At the BEEF-vdW on rescaled rev-vdW-DF2 geometries level, F_Ta in TaSi2(10-12) (Si-terminated, site depth 0.8 Å) (fluorine relaxes away from the ideal site) (remark: the same calculation in rev-vdW-DF2 missed its lab check on pure metals; metastable, as the impurity lies lower away from the site) shows an E_f(F_Ta) vs. HF(g) − 0.5 H2(g) and solid Ta of 1.54 eV and a segregation energy E_seg with respect to the same type of site at a depth of 4.2 Å (negative if this site is favoured) of -3.00 eV. At the PBE0-D3(BJ)//ωB97X-D3(BJ) level, the dissociative attachment process e + PtO(OH)2 → O⁻ + Pt(OH)2 in the gas phase (remark: not checked against measurements; a ground state's spin is unsure) shows a thermodynamic threshold energy at 0 K of 1.64 eV. According to HSE06, Al_C in 4H-SiC in P63mc (lowest-energy configuration for each charge state) (remark: the same atoms are lower as another defect; the spin is unsure; it may have changed its form; not checked against measurements) has a Fermi level above EV at which the stable charge state changes between +1 and 0, for the lowest-energy defect orientation at -1% strain under uniaxial stress along [100] of 1.335 eV. According to rev-vdW-DF2, the reaction RuCp2* → Ru(Cp)* + (Cp)* on Ru(0001) precovered with 1.3 (Cp) per nm² (supercell area of 1.59 nm²) (remark: this method missed its lab check on clean surfaces' barriers; DFT didn't follow the whole path; it binds differently on the clean surface; the clean surface's value is doubtful) has a change in apparent activation energy relative to the clean surface, both measured from the gas phase of 0.54 eV. According to rev-vdW-DF2, WCl2 in Cmce has a closest Cl-W contact of 2.390 Å and a closest W–W separation of 2.616 Å. According to LAK on r2SCAN geometries, an In atom (bonded to 5 O at 2.10 to 2.27 Å) in InGaZnO4 in the amorphous phase (undefected host, quenched structure no. 3) (remark: such values missed their lab check, which had only other elements; a learned potential made the glass) has a ¹¹⁵In quadrupolar coupling constant C_Q of 91 MHz. At the r2SCAN-D4//ωB97X-D3(BJ) level, bond scission in a free C2F5CH2OH molecule to form C2F5 and CH2OH (parent molecule: 2,2,3,3,3-pentafluoro-1-propanol) (remark: not checked against measurements) shows a dissociation energy at 0 K of 3.57 eV. At the HSE06-D3(BJ)//r2SCAN+rVV10 level, the etch step (*N)SiF3 + HCl(g) → *NH + SiClF3(g) (HCl breaking the last Si-N back bond; once the site has reacted with 2 HF) on amorphous Si3N4 terminated with 4.3 F atoms and 4.3 NH groups per nm² (surface Si with pre-reaction bonds to F of 1.57, 1.57 and 1.58 Å and to N of 1.68 Å, of which the 1.68 Å one breaks, lateral cell area 1.16 nm²) (remark: not checked against measurements; its edge-sharing tetrahedra may be unusually reactive; one patch of a glass that a learned potential made; one site of one small amorphous model; the reference surface relaxed to a lower form; the surface is metastable, as it has a lower form) shows a reaction energy from separated reactants to separated products of 0.22 eV, an energy of the adsorbed products relative to the separated reactants of -0.18 eV and a desorption energy of the gas-phase product of 0.40 eV.